Simulation summary

DFT (r2SCAN) run on Cu₃Sn in Pm3̄m, cubic, (110) face, half a plane of CuSn termination above 2 Cu finished: surface energy γ = 1.0 J/m²
DFT (r2SCAN) run on Rb2O2 in Immm, (011) surface, ending in Rb over O (remark: The ionisation energy lies outside the usual range, so it may be wrong) finished: surface energy γ = 0.2 J/m²
DFT (r2SCAN) run on CuSO4 in Pnma, (010) surface, ending in half a plane of Cu over O finished: surface energy γ = 0.7 J/m²
r²SCAN+U run on CaFe₅O₇ in Cmcm, orthorhombic, (110) face, half a plane of O termination above half a plane of Fe, half a plane of O and 2 O finished: surface energy γ = 1.2 J/m²
DFT (r2SCAN) run on C14 Os₂Y, (101̄0) face, Y₂Os termination above 2 Os finished: surface energy γ = 2.2 J/m²
DFT (r2SCAN) run on rutile zinc fluoride in P4₂/mnm, tetragonal, (100) face, F termination above Zn finished: surface energy γ = 0.7 J/m²
DFT (r2SCAN) run on CrB-type strontium monogermanide, (001) face, SrGe termination above SrGe finished: surface energy γ = 0.6 J/m²
DFT (r2SCAN) run on ErRuSi in Pnma, (001) surface, ending in Er over Si finished: surface energy γ = 1.8 J/m²
DFT (r2SCAN) run on SrY2O4 in Pnma, (100) surface, ending in half a plane of Sr over O, O, Y2O, O, O, Y2O, O, O, 2 Sr and O finished: surface energy γ = 1.2 J/m²
r²SCAN+U run on RbVO(PO₄) (rubidium vanadyl phosphate) in P2₁2₁2₁, orthorhombic, (001) face, O termination above 2 O finished: surface energy γ = 0.7 J/m²
DFT (r2SCAN) run on AgMgAlF6 in P-31c, (10-10) surface, ending in half a plane of Ag over 2 F finished: surface energy γ = 0.8 J/m²
DFT (r2SCAN) run on CuOSc₃ in Cmcm, orthorhombic, (130) face, Cu termination above Sc finished: surface energy γ = 1.3 J/m²
DFT (r2SCAN) run on Cs₂O₁₂SrV₄ in P4/mmm, tetragonal, (001) face, half a plane of Cs₂Sr termination above 4 O finished: surface energy γ = 0.3 J/m²